Calculated properties

Compound & System & Theory & Remark & Result \\
\hline
reaction of HF$_{2}$⁻ with Ge(GeH$_{3}$)$_{3}$-H (a germanium cluster model) in water that breaks the Ge–H bond & 1 M etchant, +3 explicit H2O, direct reaction, no adduct formed & ωB97M-V/C-PCM//B3LYP-D4 & this method missed its lab check; the change with temperature is unreliable; ωB97M-V's barriers for Ge and SiGe are far above those from measured etch rates & log₁₀(k$_{TST}$/s⁻¹) per bond (80 °C, [etchant] = 1 M) -9.5 \\
aqueous cleavage of the Ge-S bond of Ge(OH)3-SGeH3 (a cluster model of sulfur-passivated germanium) by HF2⁻ & 3 extra explicit H2O, [etchant] = 1 M, associative pathway & PBE0-D3(BJ)/SMD//B3LYP-D4 & this method missed its lab check; the change with temperature is unreliable & log₁₀(k$_{TST}$/s⁻¹) per bond (80 °C, [etchant] = 1 M) 2.6 \\
aqueous cleavage of the Si-O bond of SiF-O at a corner of the cage Si4O6, whose other corners bear H (a cluster model of SiO2) by F⁻ & 3 extra explicit H2O, [etchant] = 1 M, associative pathway & LC-ωPBE-D3(BJ)/SMD//B3LYP-D4 & this method missed its lab check; the change with temperature is unreliable; rough, as its top isn't a saddle & log₁₀(k$_{TST}$/s⁻¹) per bond (80 °C, [etchant] = 1 M) 4.8 \\
the aqueous oxidation of the Si-Si bond of SiF2-Si on an edge of a ten-atom cage cut from silicon and capped with H, as on a (100) face (a cluster model of silicon) by peracetic acid & 3 further explicit waters, etchant at 1 mol/L, multistep oxidation & r2SCAN-D4/SMD//B3LYP-D4 & this method missed its lab check; the change with temperature is unreliable & log₁₀(k$_{TST}$/s⁻¹) per bond (80 °C, [etchant] = 1 M) 6.8 \\
aqueous oxidation of the Si-H bond of Si(SiH3)3-H (a cluster model of silicon) by H2O2 with NH3 & multi-step oxidation pathway, 3 extra explicit waters, 1 mol L⁻¹ pre-associated etchant & LC-ωPBE-D3(BJ)/SMD//B3LYP-D4 & this method missed its lab check; the change with temperature is unreliable & log10 of the Eyring rate constant per bond (s⁻¹) at 80 °C and 1 M preassociated etchant -11.0 \\
Si-Si bond-breaking attack of HF$_{2}$⁻(aq) on the Si(OH)$_{3}$-SiH$_{3}$ cluster model of silicon & 2 extra explicit H2O, [etchant] = 1 M, associative pathway & DLPNO-CCSD(T)/CBS//B3LYP-D4 plus ωB97M-V/SMD solvation & this method missed its lab check; the change with temperature is unreliable & log₁₀(k$_{TST}$/s⁻¹) per bond (80 °C, [etchant] = 1 M) 3.8 \\
the aqueous cleavage of the Si-Sn bond of SiH2(OH)-SnH3 (a cluster model of SiGeSn) by HF2⁻ & 3 further explicit waters, etchant at 1 mol/L, direct path with no adduct & LC-ωPBE-D3(BJ)/SMD//B3LYP-D4 & this method missed its lab check; the change with temperature is unreliable & log₁₀(k$_{TST}$/s⁻¹) per bond (80 °C, [etchant] = 1 M) 2.3 \\
the aqueous cleavage of the Si-N bond of SiF-NH at a corner of the cage Si4(NH)6, whose other corners bear H (a cluster model of silicon nitride) by water (helped by H3PO4) & 3 further explicit waters, etchant at 1 mol/L, associative path & LC-ωPBE-D3(BJ)/SMD//B3LYP-D4 & this method missed its lab check; the change with temperature is unreliable; ωB97M-V's Si-N barriers are far below those from measured etch rates & log₁₀(k$_{TST}$/s⁻¹) per bond (80 °C, [etchant] = 1 M) 9.4; log₁₀(k$_{TST}$/s⁻¹) per bond (160 °C, [etchant] = 1 M) 8.4 \\
rupture of the Si–O bond of Si(OH)$_{2}$F-OSi(OH)$_{3}$ (a molecular model of SiO$_{2}$) by H$_{2}$PO$_{4}$⁻-assisted water attack in aqueous medium & 3 extra explicit H2O, [etchant] = 1 M, associative pathway & r2SCAN-D4/SMD//B3LYP-D4 & this method missed its lab check; the change with temperature is unreliable & log₁₀(k$_{TST}$/s⁻¹) per bond (80 °C, [etchant] = 1 M) 3.8; log₁₀(k$_{TST}$/s⁻¹) per bond (160 °C, [etchant] = 1 M) 5.3 \\
the aqueous oxidation of the Ge-Si bond of Ge(OSiH3)2(SiH3)-SiH3 (a cluster model of SiGe under its native oxide) by HO2⁻ & 3 further explicit waters, etchant at 1 mol/L, multistep oxidation & ωB97M-V/C-PCM//B3LYP-D4 & this method missed its lab check; the change with temperature is unreliable; ωB97M-V's barriers for Ge and SiGe are far above those from measured etch rates & log₁₀(k$_{TST}$/s⁻¹) per bond (80 °C, [etchant] = 1 M) 7.6 \\
aqueous H$_{2}$O$_{2}$ oxidation of the Ge-Si bond in a Ge(OSiH$_{3}$)$_{3}$-SiH$_{3}$ cluster representing SiGe with a native oxide layer & microsolvated by 3 additional H2O, c(etchant) = 1 mol/L, oxidation in multiple steps & r2SCAN-D4/SMD//B3LYP-D4 & this method missed its lab check; the change with temperature is unreliable; ωB97M-V's barriers for Ge and SiGe are far above those from measured etch rates & log₁₀(k$_{TST}$/s⁻¹) per bond (80 °C, [etchant] = 1 M) 1.9 \\
Si–O bond cleavage in Si(OSiH$_{3}$)$_{2}$(OH)-OH (a cluster model of SiO$_{2}$) by HF together with H$_{3}$O⁺ in aqueous solution & 3 extra explicit H2O, [preassociated etchant] = 1 M, associative mechanism & LC-ωPBE-D3(BJ)/SMD//B3LYP-D4 & this method missed its lab check; the change with temperature is unreliable & log10 of the Eyring rate constant per bond (s⁻¹) at 80 °C and 1 M preassociated etchant -0.2 \\
aqueous InF$_{2}$(H$_{2}$O)-OIn(OH)$_{2}$(H$_{2}$O) + OH⁻ reaction (In–O cleavage, In$_{2}$O$_{3}$ cluster model) & reactants plus 3 explicit H2O, etchant conc. 1 M, hydrolysis route & r2SCAN-D4/SMD//B3LYP-D4 & this method missed its lab check; the change with temperature is unreliable; the metal has fewer neighbors than in many solids, so may react far more easily than its film; the metal may hold too few waters; ωB97M-V's barriers on metals are below measured ones; forms with a further bridge, which can be much lower, were left out & log₁₀(k$_{TST}$/s⁻¹) per bond (80 °C, [etchant] = 1 M) 6.9 \\
B–O bond cleavage in B(OH)$_{2}$-OSi(OH)$_{3}$ (a borosilicate glass cluster model) by H$_{3}$PO$_{4}$ in aqueous solution & 2 extra explicit H2O, [etchant] = 1 M, associative pathway & PBE0-D3(BJ)/SMD//B3LYP-D4 & this method missed its lab check; the change with temperature is unreliable & log₁₀(k$_{TST}$/s⁻¹) per bond (80 °C, [etchant] = 1 M) 3.4; log₁₀(k$_{TST}$/s⁻¹) per bond (160 °C, [etchant] = 1 M) 3.2 \\
Ge–Ge bond cleavage in the SiGe cluster model Ge(GeH$_{3}$)(SiH$_{3}$)(OH)-GeH$_{3}$ by HF$_{2}$⁻ in aqueous solution & 1 M etchant, +3 explicit H2O, direct reaction, no adduct formed & PBE0-D3(BJ)/SMD//B3LYP-D4 & this method missed its lab check; the change with temperature is unreliable; ωB97M-V's barriers for Ge and SiGe are far above those from measured etch rates & log₁₀(k$_{TST}$/s⁻¹) per bond (80 °C, [etchant] = 1 M) -11.1 \\
the aqueous oxidation of the Si-Ge bond of SiH3-GeH3 (a cluster model of SiGe) by H2O2 & 3 further explicit waters, etchant at 1 mol/L, multistep oxidation & r2SCAN-D4/SMD//B3LYP-D4 & this method missed its lab check; the change with temperature is unreliable; ωB97M-V's barriers for Ge and SiGe are far above those from measured etch rates & log₁₀(k$_{TST}$/s⁻¹) per bond (80 °C, [etchant] = 1 M) -1.7 \\